Q: What does HSE03 give for Mg2GeZnO4 in P4/mmm?
A: The computed band gap is 0.00 eV.

Q: What does DFT-PBEsol give for a 2D slab of nickel monoxide (uniaxially strained in-plane by +2.4%, normal to a shortest lattice vector, remaining dimensions unchanged)?
A: The magnetic moment per atom is 0.55 Bohr magnetons per atom.

Q: What does DFT-PBE give for TaNbSb2 in Imm2?
A: The total density of states (TDOS) at EF is 0.118 states/eV per atom.

Task: estimate the DFT (r2SCAN) result for HfSi4C3Ge2 in R3m.
Answer: computed band gap 0.00 eV

Q: What does DFT-PBE give for SiGe in R3m?
A: The ρ is 3.807 g/cc, the mean distance to the closest neighbouring atom is 2.410 Å, the cell parameter a is 3.960 Å, the unit-cell parameter c is 38.81 Å and the Ge-site bond length averaged over the 4 nearest neighbours is 2.441 Å.

Q: What does PBE+U give for EuSr3Ti4O12 in P4/mmm?
A: The volume is 12.3 Å^3/atom.

Q: What does DFT (LDA) give for CuGa5S8 in P-42m?
A: The effective mass of electrons is 0.18 mₑ.

Q: What does r²SCAN+D3(BJ) give for MoSSe in P3m1?
A: The ΔEf is -0.89 eV/atom.